Computed values

| Crystal | Symmetry | Case | Theory | Remark | Result | measured |
|---|---|---|---|---|---|---|
| alpha-Ti | - | Zn(Ti) center, 1 in 36 | DFT-PBEsol | - | substitution energy -0.3 eV | - |
| CaPt4Ga6 | P-6m2, #187 | Si(Ga) center (5-fold site), 1 in 18 | DFT-r2SCAN | - | electronic DOS in a window of about ±0.4 eV centered on the Fermi energy 0.337 states/eV per atom | - |
| Y5TaNbO12 | C2, #5 | - | DFT-r2SCAN | - | mass density 5.927 g/cm3; nearest-neighbor distance averaged over all atoms 2.125 Å; lattice constant a 12.36 Å; unit cell dimension b 5.868 Å; unit-cell edge length c 7.372 Å; interaxial angle β in the conventional cell 107.5 ° | - |
| Pd13Al9 | P-3m1, #164 | Pt(Pd) center (site 1 of 4), 1 in 26 | r2SCAN+rVV10 | - | substitution energy -0.1 eV | - |
| Pd4S | P-421c | - | rSCAN | - | formation enthalpy -0.2 eV atom⁻¹ | formation enthalpy = -69.036 kJ/mol, or -0.1431 eV/atom (298 K) |
| CrRh3 | Pm-3m | - | r2SCAN+rVV10 | - | magnetic moment 0.4 Bohr magnetons per atom | - |
| Ti3InN | Cmmm, #65 | As(N) center, 1 in 6 | DFT-r2SCAN | - | substitution energy 4.0 eV | - |
| half-Heusler CaAuBi | - | - | r2SCAN-L | doubtful: it includes the strain energy of another functional's geometry | formation enthalpy -0.7 eV atom⁻¹ | - |
| K4Ta3BiO12 | Im-3m | Mo substituting for Ta, 1 in 6 | DFT-r2SCAN | - | lattice constant a 8.090 Å; ⟨dNN⟩ (dopant site, 6-fold coordination) 1.934 Å; relative change in volume per atom 1.237 % | - |
| BaSrMgPd | R3m, #160 | - | DFT-PBEsol | - | formation enthalpy -0.3 eV atom⁻¹ | - |
| SnAsTe3 | R3m, #160 | - | DFT-HSE06 | doubtful: it includes the strain energy of another functional's geometry | formation enthalpy -0.1 eV atom⁻¹ | - |
| (110)-oriented Ta2Ru3IrAl2 surface | P4mm, #99 | 10.8 Å film | DFT-HSE06 | doubtful: it includes the strain energy of another functional's geometry | γ_surf 2.2 J/m2 | - |
| Ca2SnO4 | Pbam, #55 | Mn(Ca) center, 1 in 8 | r2SCANh | - | calculated largest gap near EF 2.996 eV; calculated E_LUMO − E_HOMO 2.996 eV; cell spin magnetic moment 5 μB; largest local magnetic moment (spin contribution) 4.479 μB | undoped Ca2SnO4 (Pbam): band gap = 5.05 eV |
| SrMg2O3 | Immm | (010) surface, 6.2 Å film | DFT-HSE06 | - | calculated smallest valence-to-conduction band gap at the same k-point 3.337 eV | - |
| Hf2ZrV2Se10 | C2/m | sheet, 1 layer | DFT (LDA) | - | vacuum work function 5.8 eV | - |
| (001)-oriented YScN2 surface | I4_1/amd, #141 | 11.6 Å film | HISS | - | E_vac − E_VBM 4.0 eV | - |